According to HSE06, a neutral S-on-Cu antisite in KCuS in P63/mmc (24-atom cell) (remark: doubtful: a missing or small moment may come from starting with too little spin, or none) has a calculated maximum bandgap in the neighbourhood of the Fermi energy of 0.817 eV.